HfSeTe [#62] was studied in r²SCAN, where its density ρ equals 7.03 g/cm³, its energy relative to competing phases equals 5 meV per atom and its cohesive energy per atom equals 4.99 eV/atom. LaN2Th [#166] was studied in GGA-PBE, where its density ρ equals 9.21 g/cm³, its energy relative to competing phases equals -60 meV per atom, its cohesive energy per atom equals 6.74 eV/atom and its DOS at the Fermi level equals 0.35 per eV per atom. Cl6DyNa3 [#14] was studied in r²SCAN+rVV10, where its density ρ equals 3.04 g/cm³ and its energy relative to competing phases equals 7 meV per atom. smithsonite (ZnCO3) [R-3c] was studied in r²SCAN, where its density ρ equals 4.46 g/cm³, its energy relative to competing phases equals -101 meV per atom and its cohesive energy per atom equals 5.10 eV/atom. As measured, it has a density of 4.45 g/cm³ (smithsonite, average specific gravity of natural samples). Within r²SCAN, LaMgSi [Pnma] is found to have a density ρ of 4.34 g/cm³, an energy relative to competing phases of 32 meV per atom, a cohesive energy per atom of 4.01 eV/atom and a DOS at the Fermi level of 0.47 per eV per atom. Within GGA-PBE, MgCu2-type Al2Sr [#227] is found to have a density ρ of 3.31 g/cm³, a cohesive energy per atom of 3.08 eV/atom and a DOS at the Fermi level of 0.49 per eV per atom. In the lab, Al2Sr (orthorhombic, Imma) shows a density of 3.12 g/cm³. Within rev-vdW-DF2, Br2Na2OTl2 [#139] is found to have a density ρ of 5.59 g/cm³ and an energy relative to competing phases of 54 meV per atom. MgMo3S4 [P-1] was studied in r²SCAN+rVV10, where its density ρ equals 5.22 g/cm³, its energy relative to competing phases equals -9 meV per atom and its cohesive energy per atom equals 5.01 eV/atom.